Crystal & System & Theory & Remark & Result \\
\hline
monoclinic P21/c HfO$_{2}$ with 6.25% cation-site Al doping and 1.56% of O sites vacant for charge compensation & Hf$_{30}$Al$_{2}$O$_{63}$ SQS supercell, one configuration, matched to the polar phase's (001) plane at +2% biaxial strain, own lowest-energy orientation & HSE06 on r²SCAN+rVV10 geometries & not checked against measurements & calculated E$_{g}$ (counting any defect levels) 5.70 eV \\
wurtzite GaN alloyed with Gd at 4.17% of the cation sites & fully relaxed Ga$_{46}$Gd$_{2}$N$_{48}$ supercell, one special quasi-random structure & HSE06 on r²SCAN+rVV10 geometries & this method missed its lab check; 4f levels left out & calculated E$_{g}$ (counting any defect levels) 3.24 eV \\
(Mg, Ta) co-doped layered hexagonal GaN with 33.3% Mg and 16.7% Ta on the cation sites, layers held flat & fully relaxed Ga$_{24}$Mg$_{16}$Ta$_{8}$N$_{48}$ supercell, one special quasi-random structure & r²SCAN+rVV10 & the same calculation in HSE06 missed its lab check & calculated E$_{g}$ (counting any defect levels) 1.85 eV \\
antipolar orthorhombic (Pbca) HfO$_{2}$ doped with 6.25 cat.% Cd, charge-compensated by oxygen vacancies on 3.12% of the O sites & fully relaxed Hf$_{30}$Cd$_{2}$O$_{62}$ supercell, one special quasi-random structure & r²SCAN+rVV10 & not checked against measurements & calculated E$_{g}$ (counting any defect levels) 3.67 eV \\
Al-substituted, oxygen-deficient TiO$_{2}$ (α-PbO$_{2}$ type, 2 Ti replaced and 1 O removed per 8 f.u.) & single stress-free SQS cell, P1 & HSE06 on r²SCAN+rVV10 geometries & not checked against measurements; the α-PbO2-type cell's phonons weren't tested & calculated E$_{g}$ 4.22 eV \\
Lu/Ta co-substituted Pca2₁ HfO$_{2}$ (Lu on 6.25% of cation sites, Ta on 6.25% of cation sites) & stress-free cell, one SQS of composition Hf$_{28}$Lu$_{2}$Ta$_{2}$O$_{64}$, uniform +P to -P reversal, polar ↔ spacer layers & HSE06 on r²SCAN+rVV10 geometries & another path to the same state is lower & calculated E$_{g}$ (at the transition state) 5.83 eV \\
wurtzite Al$_{0.75}$Sc$_{0.25}$N alloyed with Ga at 8.33% of the cation sites & (0001) film, +1% epitaxial strain, one Al$_{32}$Sc$_{12}$Ga$_{4}$N$_{48}$ SQS supercell & r²SCAN+rVV10 & the same calculation in HSE06 missed its lab check & calculated E$_{g}$ (counting any defect levels) 3.73 eV \\
Hf$_{0.75}$Zr$_{0.25}$O$_{2}$, polar orthorhombic Pca21 structure, O sublattice 1.56% vacant with no charge compensation & fully relaxed Hf$_{24}$Zr$_{8}$O$_{63}$ supercell, one special quasi-random structure & HSE06 & not checked against measurements & calculated E$_{g}$ (counting any defect levels) 2.41 eV \\
monoclinic P21/c Hf$_{0.5}$Zr$_{0.5}$O$_{2}$ co-doped with Al (9.38%) and P (9.38%) on the cation sublattice & fully relaxed Hf$_{13}$Zr$_{13}$Al$_{3}$P$_{3}$O$_{64}$ supercell, one special quasi-random structure & HSE06 on r²SCAN+rVV10 geometries & not checked against measurements & calculated E$_{g}$ (counting any defect levels) 5.20 eV \\
monoclinic (P21/c) Hf0.5Zr0.5O2 with Gd on 6.25% of the cation sites, Sc on 6.25% of the cation sites and compensating vacancies on 3.12% of the O sites & stress-free, one quasi-random Hf14Zr14Gd2Sc2O62 cell & HSE06 on r²SCAN+rVV10 geometries & not checked against measurements; 4f levels left out & calculated E$_{g}$ (counting any defect levels) 5.20 eV \\
Hf$_{0.5}$Zr$_{0.5}$O$_{2}$ in the antipolar Pbca phase with Ca substituting on 3.12% of cation sites and O-site vacancies on 1.56% (compensating) plus 1.56% (uncompensated) of O sites & fully relaxed Zr$_{16}$Hf$_{15}$CaO$_{62}$ supercell, one special quasi-random structure & HSE06 on r²SCAN+rVV10 geometries & not checked against measurements & calculated E$_{g}$ (counting any defect levels) 2.29 eV \\
rutile TiO$_{2}$:Sc (3 Sc_Ti + 1 Sc_i per 16 f.u.) & space group P1, fully optimized lattice, most stable atomic arrangement found & DD-PBE0 on r²SCAN+rVV10 geometries & not checked against measurements; the rutile cell can't hold a distortion that may lower it & calculated E$_{g}$ 3.86 eV \\
multilayer WSe$_{2}$ (N = 4 layers) in AbA/BcB/CaC/AbA registry & bottom-up stacking notation, uppercase anions & optB86b-vdW & not checked against measurements & calculated E$_{g}$ 1.11 eV \\
polar Pca2₁ phase of ZrO$_{2}$ with 6.25 cat.% Ce & (001) film, -3% biaxial strain, Zr$_{30}$Ce$_{2}$O$_{64}$ SQS cell, homogeneous polarization switching with polar and spacer layers interchanged & HSE06 on r²SCAN+rVV10 geometries & - & calculated E$_{g}$ (at the transition state) 4.21 eV \\
HfO$_{2}$ in the tetragonal P42/nmc phase & epitaxial constraint: polar phase (111), biaxial strain +1%, orientation chosen by lowest energy for this phase & HSE06 on r²SCAN+rVV10 geometries & not checked against measurements & calculated E$_{g}$ 6.37 eV \\
monoclinic (P21/c) Hf0.5Zr0.5O2 with Gd on 6.25% of the cation sites, Ti on 3.12% of the cation sites and compensating vacancies on 1.56% of the O sites & stress-free, one quasi-random Zr15Hf14Gd2TiO63 cell & HSE06 on r²SCAN+rVV10 geometries & not checked against measurements; 4f levels left out & calculated E$_{g}$ (counting any defect levels) 4.35 eV \\